First-principles data

r²SCAN predicts that TbNiGe3 in Cmmm has a resistivity rise at 300 K of 0.35 % per K, a resistivity at 77 K of 5.3 μΩ cm, a resistivity of 8nm wire along best of three axes at 300 K of 36 μΩ cm, a current weighted mean free path at 300 K of 8.1 nm, a Drude lifetime at 300 K of 9.8 fs and an electronic thermal conductivity by Wiedemann Franz at 300 K of 25 W/(m K).